According to r2SCAN, δ-tungsten trioxide has a modulus of rigidity of 43 GPa and a Young's modulus of 97 GPa.